Simulation summary

ordered AlW₀.₅Mo₁.₅ [P2/m, #10] by SevenNet-0 (machine-learned potential) (remark: doubtful: the cell and its end members may not have kept one structure) → energy of mixing from WMo and AlMo in the P2/m structure 73.95 meV/atom